Calculated properties

r2SCAN meta-GGA gives a self-trapped electron in CaMgB14 (Imma) (remark: no self-trapped carrier was found) a trapping energy of 0.00 eV. r2SCAN meta-GGA predicts that a self-trapped hole polaron in CsK2HoP2O8 (#164) has a trapping energy of 1.04 eV, an E_t − E_v of 2.48 eV, a distortion energy E_dist of 1.44 eV and a migration barrier of 0.30 eV. r2SCAN+rVV10 predicts that electron self-trapping in Zn3TeSe2 (#9) (remark: no self-trapped carrier was found) has a trapping energy of 0.00 eV. r2SCAN meta-GGA gives a self-trapped hole in La4Bi2O9 (P1) a trapping energy of 0.76 eV, an E_t − E_v of 1.76 eV and a distortion energy E_dist of 1.00 eV. r2SCAN meta-GGA predicts that a self-trapped hole polaron in insoluble anhydrite (anhydrous calcium sulfate) has a trapping energy of 0.80 eV, an E_t − E_v of 2.23 eV and a distortion energy E_dist of 1.43 eV. r2SCAN meta-GGA gives a self-trapped electron in BaGe4O9 (P321) (remark: The perfect crystal gains by a distortion that a defect or a carrier set off in another calculation, so it is probably unstable at 0 K, and these numbers are for the undistorted form) a trapping energy of 0.09 eV, a trap level below the conduction band edge of 2.36 eV and a distortion energy E_dist of 2.27 eV. r2SCAN+rVV10 predicts that a self-trapped hole polaron in DyPSe3S (#2) has a trapping energy of 0.25 eV, an E_t − E_v of 0.82 eV and a distortion energy E_dist of 0.57 eV. r2SCAN+rVV10 predicts that a self-trapped hole in BaCaZnP2 (Cmc21) (remark: no self-trapped carrier was found) has a trapping energy of 0.00 eV.